Computed values

L12 NiFe₃ [Pm3̄m] (ε_biax = -2.4% in the (111) plane) was studied in DFT (PBEsol), where its cell volume per atom equals 10 Å3/atom.
sillimanite (Al₂SiO₅) was studied in DFT (PBEsol), where its maximum distance from O to its first-shell neighbors equals 1.952 Å.
C15 W₂Zr was studied in revPBE, where its density of states within about 0.2 eV of the Fermi energy equals 0.466 states/eV per atom.
Within DFT (PBE), NiRb₃Sb₄ [Cmcm] is found to have a ΔE_f of -0.2 eV/atom.
Within DFT (PBE), TiV2WN4 [Pmm2] (-1.6% biaxial strain in the (001) plane) is found to have a lattice parameter along the a axis of 2.773 Å, a cell length b of 5.369 Å, a c-axis length of 4.905 Å, a D_calc of 8.860 g/cm^3, a mean nearest-neighbour (NN) spacing of 2.088 Å and a shortest W–X distance (X in the first shell) of 2.089 Å.
MgAgSb (magnesium silver antimonide) [F4̄3m] (+2.4% equibiaxial strain in (001), other strain components zero) was studied in DFT (PBEsol) (remark: without LO-TO splitting), where its top zone-centre optical mode equals 167 cm-1.
Within GFN1-xTB (tight binding), ordered AgBr₀.₅I₀.₅ [C2/m] is found to have a cell volume per atom of 27 Å3/atom.
Within DFT-LDA, In₃ScO₆ [P3̄m1] (remark: doubtful: it includes the strain energy of another functional's geometry) is found to have a ΔE_f of -2.2 eV/atom.
Within optB88-vdW, ordered WSe₁.₂₅Te₀.₇₅ [Cm] is found to have a hole eff. mass (directional harmonic avg.) of 0.934 m₀.
Within hybrid DFT (HSE06), VPbSe₃ [Pm3̄m] (remark: not the ground state) is found to have a calculated band-gap energy of 0.0 eV.
ordered Ge₀.₂Si₀.₈C [P3m1] was studied in DFT (PBEsol), where its lattice parameter along the a axis equals 3.108 Å, its c-axis length equals 12.73 Å, its D_calc equals 3.820 g/cm^3, its mean nearest-neighbour (NN) spacing equals 1.893 Å, its shortest C–X distance (X in the first shell) equals 1.884 Å and its maximum distance from C to its first-shell neighbors equals 1.987 Å.
Ti₄CaP₆O₂₄ [R3̄] (uniaxial strain ∥ [0001]: +2.25%) was studied in PW91 (remark: doubtful), where its electron band mass equals 6.05 m₀.
WZrS3Se [P3m1] (on the lattice of WMoS3Se) was studied in r2SCAN+D3(BJ), where its mean nearest-neighbour (NN) spacing equals 2.463 Å and its average distance from the Zr site to its 6 nearest neighbors equals 2.488 Å.
Within DFT (PBEsol), ScTaO₄ (scandium tantalate) [Cmc2₁] (uniaxial strain ∥ [010]: +1.5%) is found to have a strain energy E_s of 0.602 meV per atom and a σ (uniaxial, tension positive) of 1.137 GPa.
Within DFT (PBEsol), NiAs-type NbS [P63/mmc] (+3% biaxial strain in the (0001) plane, other dimensions held) is found to have a lowest q = 0 optical phonon frequency ν_opt (minus sign if imaginary) of 141.8 cm-1.
Within DFT-LDA, Pb2SnTiO6 [P4/mmm] (at 6 GPa) is found to have a cell volume per atom of 12 Å3/atom.
SnC₃ [P4̄m2] was studied in PET-OMAD-S (machine-learned potential), where its G_VRH equals 119.4 GPa, its isotropic Young's modulus in the Voigt–Reuss–Hill (VRH) scheme equals 298.9 GPa, its elastic stiffness constant C11 equals 346.3 GPa, its elastic stiffness constant C12 equals 70.07 GPa, its elastic stiffness constant C13 equals 145.7 GPa and its elastic stiffness constant C33 equals 421.3 GPa.
Within HSE06@PBE, a two-dimensional (2D) nanosheet of ordered In₀.₇₅Ga₀.₂₅Te is found to have an E_vac − E_VBM of 5.7 eV.
A two-dimensional (2D) nanosheet of NaBiCl₄ (sodium tetrachlorobismuthate) (+2% in-plane biaxial strain) was studied in HSE06@PBE, where its calculated band-gap energy equals 3.7 eV.
Within PBE0@PBE, Zr₂SrBaO₆ [Amm2] (uniaxial strain ∥ [010]: -0.75%) is found to have a calculated E_g^dir of 6.103 eV.
Co6Pd [C2/m] was studied in r2SCAN+rVV10, where its magnetic moment equals 1.6 Bohr magnetons per atom.
Mg₃Hg₂S₄Se [R3m] was studied in DFT (PBEsol), where its D_calc equals 4.638 g/cm^3, its mean nearest-neighbour (NN) spacing equals 2.493 Å, its lattice parameter along the a axis equals 4.116 Å, its c-axis length equals 49.87 Å and its average distance from the Mg site to its 4 nearest neighbors equals 2.481 Å.
Al₃Cu₅ [P6̄m2] was studied in PW91, where its density of states within about 0.2 eV of the Fermi energy equals 0.249 states/eV per atom.
Within PET-OMAD-S+D3(BJ) (machine-learned potential), MoCr2Si6 [C222] is found to have a cell volume per atom of 12 Å3/atom.